## C2H6N4O2 (P21/c)
r2SCAN+D3(BJ) results
E_f: -0.36 eV per atom

## monoclinic Ba2MnP2O8 (C2/m)
HISS results
electron band mass: 0.83 m_0

## rhombohedral NaLaZr2O6 (R3)
r2SCAN-L results
computed band gap E_g: 4.09 eV

## CsTlZn2Sb2 (P-3m1)
DFT (LDA) results
remark: doubtful: it includes the strain energy of another functional's geometry
E_f: -0.17 eV per atom

## trigonal WSnS2Se2 (P-3m1)
rev-vdW-DF2 results
crystallographic density D_x: 6.676 g/cm³
⟨d_NN⟩: 2.571 angstrom
cell parameter a: 3.536 angstrom
c-axis lattice parameter: 12.05 angstrom
W-site bond length averaged over the 6 nearest neighbours: 2.585 angstrom

## IrRu6 (R-3m)
SevenNet-l3i5 (machine-learned potential) results
Voigt–Reuss–Hill shear modulus: 101.9 GPa
polycrystalline Young's modulus (Hill): 277.5 GPa
elastic stiffness constant C11: 501.4 GPa
elastic stiffness constant C12: 269.2 GPa
elastic stiffness constant C13: 233.8 GPa
elastic stiffness constant C33: 529.0 GPa

## rhombohedral MgHg2Be2Te5 (R3m)
PET-OMAD-S (machine-learned potential) results
Voigt–Reuss–Hill shear modulus: 15.54 GPa
polycrystalline Young's modulus (Hill): 41.72 GPa
elastic stiffness constant C11: 63.07 GPa
elastic stiffness constant C12: 30.00 GPa
elastic stiffness constant C13: 32.08 GPa
elastic stiffness constant C33: 88.49 GPa

## monoclinic Mg4HgPbSe4Te2 (Cm), +1.5% biaxial strain in the (010) plane
DD-RSH-CAM results
computed band gap E_g: 1.93 eV

## Ir3PtCu (R3m), at 2.5 GPa
TM results
DOS within ~0.2 eV of E_F: 1.116 states/eV per atom

## hexagonal Y3FeMg5 (P-62m)
DFT (PBEsol) results
remark: not the ground state
wavenumber of the lowest-lying optical phonon at the Brillouin zone centre (negative if imaginary): 60.67 1/cm

## tetragonal Sc5RhAu4 (P4/mmm)
DFT (r2SCAN) results
atomic volume: 18.9 Å³/atom

## Se (C2/c)
LC-ωPBE results
remark: doubtful: the cell may not be fully relaxed
computed band gap E_g: 6.72 eV
experiment: Se (trigonal): band gap 1.8 eV (300 K, direct)